Simulation summary

AsF5 in R32, (10-17) surface
functional: r²SCAN+rVV10
surface energy σ: 0.1 J/m2